| compound | symmetry | method | result |
|---|---|---|---|
| MgTi3Ni2B4 | Pmmm | DFT (r2SCAN) | modulus of rigidity 128 GPa; E 306 GPa |
| CuCoMnF6 | P1 | r2SCAN+U | density ρ 4.37 g/cm³; energy above the convex hull of competing phases 30 meV/atom |